Calculated properties

| crystal | space group | case | method | result |
|---|---|---|---|---|
| MgFeGeO4 | Imma | at 600 K | r²SCAN+U | lattice thermal conductivity (a) 9.1 W/(m K); lattice thermal conductivity (b) 10 W/(m K); lattice thermal conductivity (c) 9.0 W/(m K) |
| HfSi2O6 | C2/c | at 600 K | DFT-r2SCAN | median free path (heat carriers) 17 nm; median speed (heat carriers) 3.0 km/s; median lifetime (heat carriers) 5.9 ps |